First-principles data

* In3Ga2As2Sb3 (R3m): HSE06 hybrid DFT (remark: doubtful: it includes the strain energy of another functional's geometry) heat of formation -0.28 eV atom⁻¹
* MgOsO4, (010)-oriented slab, t_film ≈ 13 Å, surface ∥ parent {110}_tet, S replacing the outermost O: GGA-PBEsol E_vac − EF 5.36 eV
* Ti9In3O2 (#164), niobium substituting for titanium (Nb_Ti) (13-fold site), 1 of 18 replaced: r2SCAN+SOC ΔE_sub 0.23 eV
* C11b MoGe2, yttrium substituting for molybdenum (Y_Mo), 1 of 9 replaced: GGA-PBEsol ΔE_sub 0.51 eV
* Fe2Co (#187), palladium substituting for cobalt (Pd_Co), 1 of 18 replaced: optPBE-vdW (remark: doubtful: it includes the strain energy of another functional's geometry) ΔE_sub 1.34 eV
* Mg4Cd8Hg4AsTe15 (P1): r2SCAN meta-GGA lattice constant a 9.194 angstrom, unit-cell edge length b 9.199 angstrom, lattice constant c 14.56 angstrom
* Mg2Sc2Ir4B (#139), (101) surface plane, d_slab = 14.0 Å: GGA-PBEsol surface formation energy 1.63 J/m2
* NdY3S6 (P21/m): r2SCAN meta-GGA computed bandgap 0.85 eV
* ScHf2NbO8 (#82), neutral oxygen vacancy defect (v_O) (3-fold site), 24-atom simulation cell, with respect to the elemental phases: r2SCAN+D3(BJ)-ATM formation enthalpy 5.96 eV
* Sr2Pd4In3Ga (#115), yttrium substituting for strontium (Y_Sr), 1 of 8 replaced: r2SCAN meta-GGA ΔE_sub 0.20 eV
* W4Ge3Si5 (#38), bismuth substituting for silicon (Bi_Si) (next to 3 Ge, 2 Si and 5 W), 1 of 15 replaced: DFT-LDA density of states within about 0.4 eV of the Fermi energy 0.200 states/eV per atom
* Sc2HfZr2Co2 (#1): HSE06 hybrid DFT density of states within about 0.4 eV of the Fermi energy 0.826 states/eV per atom
* MnN (I4/m), (100) surface, 11.1 Å film: GGA-PBEsol mean nearest-neighbour distance 1.793 angstrom, z_max − z_min of the slab's atomic positions 9.645 angstrom, shortest interatomic contact 1.764 angstrom
* CsZnAs (#12), (010) surface plane, d_slab = 10.4 Å: PET-OMat-S (machine-learned potential) surface formation energy 0.34 J/m2
* Ir2NiO6 (#136), (101) surface plane, d_slab = 8.0 Å: GGA-PBEsol surface formation energy 2.29 J/m2
* Cd3Se2Te (#44), phosphorus substituting for selenium (P_Se), 1 of 10 replaced: r2SCAN meta-GGA computed widest band gap in the vicinity of the Fermi level 0.949 eV, computed E_LUMO − E_HOMO 0.000 eV
* GaAlBN3 (#4), neutral gallium vacancy defect (v_Ga), simulation box of 36 atoms: GGA-PBEsol (remark: doubtful: the cell isn't fully relaxed) net spin magnetic moment per cell 3 μB, largest single-site spin moment (m_max) 0.437 μB
* UHg2 (P6/mmm), (10-10) surface, 17.6 Å film: DFT-LDA total magnetic moment per atom 1.03 Bohr magnetons per atom
* SrAgCuGe2 (#119), aluminum substituting for germanium (Al_Ge), dopant: Al, 25%: r2SCAN meta-GGA lattice constant a 4.413 angstrom, lattice constant c 10.36 angstrom, average distance from the dopant site to its 5 nearest neighbors 2.568 angstrom, relative variation of the volume per atom 0.736 %
* Mg10NiRh11P2 (Cm): r2SCAN meta-GGA lattice constant a 7.509 angstrom, unit-cell edge length b 12.79 angstrom, lattice constant c 7.511 angstrom
* TiMoSn (#139): SevenNet-0 (machine-learned potential) stiffness matrix element C44 17.12 GPa, Poisson's ratio νH in the Hill approximation 0.418, longitudinal acoustic velocity (polycrystalline average) 4.509 km s⁻¹, vt (polycrystal) 1.696 km s⁻¹, Debye temperature from elastic wave velocities 211.3 K
* Mo4S5Se2Te (Pm), sheet, 2 layers: HISS (remark: doubtful) electron affinity χ 3.67 eV
* Cu3AsS4 (#121), oxygen substituting for sulfur (O_S), 1 of 16 replaced: r2SCAN meta-GGA ΔE_sub -0.58 eV
* HfTiMoNi (#216): MACE-MPA-0 (machine-learned potential) frequency of the lowest Γ-point optical mode (negative values denote imaginary frequencies) 119.2 1/cm
* alpha-Ti (P63/mmc), Au substituting for Ti, 1 in 36: r2SCAN meta-GGA density of states within about 0.4 eV of the Fermi energy 1.149 states/eV per atom
* Sc3GeTe2 (Fddd), (001) surface, 18.0 Å film: GGA-PBEsol E_vac − EF 3.79 eV
* Ti4IrRh (#123), (101) surface plane, d_slab = 11.6 Å: optB88-vdW (remark: doubtful: it includes the strain energy of another functional's geometry) surface formation energy 2.65 J/m2
* In3GaS4 (P2/m), Se substituting for S (site 1 of 4), 1 in 16: N12 (remark: doubtful: it includes the strain energy of another functional's geometry) ΔE_sub 0.10 eV
* Ga5Al2Sb7 (#1), neutral antimony vacancy defect (v_Sb) (site 1 of 4), 28-atom simulation cell, with respect to the elemental phases: r2SCAN-L (remark: doubtful: it includes the strain energy of another functional's geometry) formation enthalpy 3.32 eV
* CsKMg2Sb2 (#99), neutral cesium self-interstitial (Cs_i), simulation box of 24 atoms: PBEsol+D3 computed widest band gap in the vicinity of the Fermi level 1.020 eV, computed E_LUMO − E_HOMO 0.000 eV
* Ti2CoCu (Fm-3m): GGA-PBEsol heat of formation -0.22 eV atom⁻¹
* Nb2Cr3Fe (#166), tantalum substituting for niobium (Ta_Nb), 1 of 8 replaced: SOGGA density of states within about 0.4 eV of the Fermi energy 1.215 states/eV per atom, spin polarization near the Fermi level 10.50 %, net spin magnetic moment per cell 8.504 μB, largest single-site spin moment (m_max) 1.426 μB